Simulation summary

We ran r²SCAN on hafnium titanium molybdenum nitride (HfTiMo2N2) (Imma) and found that its transverse speed of sound in a polycrystal is 3.850 km/s and its elastic Debye temperature is 549.0 K.

When magnesium cadmium zinc oxide (MgCdZn4O6) (Cmmm) is calculated with MACE-MPA-0 (machine-learned potential), the transverse speed of sound in a polycrystal is 3.076 km/s and the elastic Debye temperature is 465.0 K.

When ScHfRuCo (P4mm) is calculated with GGA-PBEsol, the transverse speed of sound in a polycrystal is 2.757 km/s and the elastic Debye temperature is 366.8 K.

We ran r²SCAN on W2Ru2Cu3Ni intermetallic (Fmmm) and found that its transverse speed of sound in a polycrystal is 2.300 km/s and its elastic Debye temperature is 328.4 K.

When Ba3Sr3BiSb2Cl3 (Cm) is calculated with PET-MAD-S 1.6 (machine-learned potential), the transverse speed of sound in a polycrystal is 1.558 km/s and the elastic Debye temperature is 153.8 K.

We ran MACE-MPA-0 (machine-learned potential) on Ru2Co3Ni9Zn2 intermetallic (Fmm2) and found that its transverse speed of sound in a polycrystal is 3.193 km/s and its elastic Debye temperature is 467.6 K.

We ran PET-OMat-S (machine-learned potential) on Mg4Hf4Cu3AgZn4 (P-43m) and found that its transverse speed of sound in a polycrystal is 2.393 km/s and its elastic Debye temperature is 308.6 K.

We ran PET-MAD-S 1.6 (machine-learned potential) on BaHBrCl (Pm) and found that its transverse speed of sound in a polycrystal is 1.417 km/s and its elastic Debye temperature is 158.6 K.

When Rb2RuCl4Br2 (I4/mmm) is calculated with GGA-PBEsol, the transverse speed of sound in a polycrystal is 1.350 km/s and the elastic Debye temperature is 148.0 K.

When Hf2ScRh2In3 intermetallic (Ama2) is calculated with PET-OMat-S (machine-learned potential), the transverse speed of sound in a polycrystal is 2.288 km/s and the elastic Debye temperature is 280.2 K.

When Sr2FeRuO6 (Fm-3m) is calculated with HISS, the transverse speed of sound in a polycrystal is 4.264 km/s and the elastic Debye temperature is 618.6 K.

When Ca4PdPt3In2 intermetallic (P1) is calculated with PET-OMAD-S (machine-learned potential), the transverse speed of sound in a polycrystal is 1.866 km/s and the elastic Debye temperature is 221.7 K.